With r²SCAN+rVV10, we obtain for the band of the antisymmetric C-H stretch of CH2 bonded to C and Ir (one mode per cell) at the reacting site after the step ZnEt* → Zn* + Et* (earlier: ZnEt2 dissociates at its bond to Et) on bare iridium (111) substrate (slab model with a cell area of 1.0 nm²) (remark: such values missed their lab check in r2SCAN+rVV10; noisy force constants; the product may have lower forms) a harmonic wavenumber of 3053 cm-1, an anharmonic wavenumber (Morse estimate) of 2916 cm-1 and a harmonic wavenumber with D in place of H of 2263 cm-1.
With DD-PBE0 on HSE06 geometries, we obtain for an Os_{Zr} center in monoclinic zirconia (charge 0, spin 1, about C1 symmetry, nucleus: Zr with 7 O at 2.06 to 2.33 Å, 3.36 Å from the atom with the most spin) (remark: not checked against measurements) a quadrupole coupling eQVzz/h of ⁹¹Zr of -26.1 MHz.
With PBE0-D3(BJ)/SMD//B3LYP-D4, we obtain for HCl-induced Zr–O bond scission in ZrF3-OSi(OH)3 (a cluster representing zirconium silicate) in water (pathway via initial coordination of the entering group to the metal, an alternative to the lowest one located, 3 additional explicit waters, preassembled etchant at 1 mol/L) (remark: this method missed its lab check; the metal has fewer neighbors than in many solids, so may react far more easily than its film; the metal may hold too few waters; ωB97M-V's barriers on metals are below measured ones; forms with a further bridge, which can be much lower, were left out) a Gibbs energy barrier at 25 °C (largest rise from the reactants or any minimum reached first) of 46.1 kJ/mol.
With r²SCAN+rVV10, we obtain for the reaction Si-O + HBr → Si-Br + H-O of one molecule with one Si-O bond in amorphous SiOCN with 11% H (modelled as Si40O40N18C10H14) (at one 1.62 Å bond picked as typical, with the attacked Si bonded to 3 O and 1 N, and the leaving O to 2 Si at an angle of 120° to the bond, at the transition state) (remark: the glass is a bond-switching model; the highest of 2 saddles; the attacked bond doesn't fully break; the search may have missed a lower form) an imaginary wavenumber with the rest of the glass held still of 970 cm-1, a distance from the attacked Si to the leaving O of 1.77 Å, a distance from the attacked Si to the molecule's Br of 2.31 Å, a distance from the molecule's Br to the transferred H of 3.27 Å and a distance from the leaving O to the transferred H of 1.20 Å.
Calculations on Cl loss from adsorbed SiH3Cl to give SiH3* and Cl* on the Ni/Si termination of NiSi(111) after preadsorption of 8.6 CO/nm² (periodic surface cell of 1.16 square nanometres) with optB88-vdW//rev-vdW-DF2 (remark: the same calculation in rev-vdW-DF2 missed its lab check on clean surfaces' barriers; the barrier may be too high, as the path starts above the reactants' lowest state; the surface itself rearranges; the layer rearranges into a higher form than its reference, and a lower one may exist; the clean surface was searched harder than the layer) yield an energy of the transition state less that on the clean surface, both relative to the gas of 1.41 eV.
Calculations on a surface O atom (bonded to Zn, and to Si of the adsorbate; accepting an H bond from O; 0.7 Å above the adsorbate-free surface's top heavy atom) beside reacted SiHMe3 (split into C3H9Si (on O) and H (on Zn)) on (0001) face of wurtzite-structure ZnO after hydroxylation, carrying 5.6 OH bridges per nm² (surface coverage 0.92 nm⁻²) with HSE06 ΔSCF on r²SCAN+rVV10 geometries (remark: its lab check passed, but had no case like this; the slab has an unscreened polarization field; the slab's own field lowers the top's lines by roughly 0.2 eV against the substrate's; other products may be lower) yield a core-level O 1s binding energy (from the vacuum level of the adsorbate-free surface, calibrated to one measured line) of 533.12 eV and a core-level O 1s binding-energy shift (relative to the substrate's own line) of 0.01 eV.
With binary-encounter-Bethe (BEB) theory on G0W0 levels//ωB97X-D3(BJ), we obtain for gaseous Se(NHMe)2 (name: bis(methylamido)selenium) (remark: this method missed its lab check) a peak total electron-impact ionization cross section of 15.8 Å².
Calculations on the reaction Mo(PhEt)2* → Mo(PhEt)* + PhEt* on Mo(110) precovered with 9.1 O per nm² (1.75 nm² cell, PhEt: ethylbenzene) with harmonic transition-state theory on RPBE//rev-vdW-DF2 (remark: the path may rise further; any barrier to entering the layer is left out; only an estimate, as no saddle converged; may be too fast, as any rise to the separated fragments isn't counted) yield a log10 of the reaction probability per collision from the gas (300 °C, if the layer doesn't block it) of -20.8.